Calculated properties

crystal & symmetry & case & functional & remark & energy of CH4's fragments side by side in RPBE [eV] \\
\hline
LuPtSn & F-43m, No. 216 & (111) facet & RPBE & on the Lu side of (111), nearest to Lu and Pt & 0.03 \\
Ba3HfTi2N6 & C2/m, No. 12 & (001) facet & RPBE & on (001), C next to Ba, H to N & 0.28 \\